According to ωB97X-D3(BJ), the reactant complex of the gas-phase protolysis MoHCp2F + HF → MoCp2F2 + H2 (calculated as a singlet) has a H-H distance (bond that the reaction forms) of 3.75 Å and a H-H Mayer bond order (bond that the reaction forms) of 0.00.
At the ωB97X-D3(BJ) level, the gas-phase oxidative addition of H2 to Ru(PF3)4 to form RuH2(PF3)4 shows a H-H distance (broken bond, in the product) of 2.20 Å, a H-H Mayer bond order (broken bond, in the product) of 0.00, a Ru-H distance (new bond in the product) of 1.63 Å, a Ru-H Mayer bond order (new bond in the product) of 0.80 and a Hirshfeld charge on the Ru in the product of -0.03 e.
At the ωB97X-D3(BJ) level, the transition state of the gas-phase protolysis MoHCp(CO)3 + HCOOH → Mo(HCOO)Cp(CO)3 + H2 (singlet path) shows a H-H distance (forming bond) of 0.80 Å and a H-H Mayer bond order (forming bond) of 0.74.
At the ωB97X-D3(BJ) level, the gas-phase protolysis RhHF5 + H2 → RhH2F4 + HF shows a H-H distance (reacting bond in the second reactant) of 0.76 Å and a H-H Mayer bond order (reacting bond in the second reactant) of 1.00.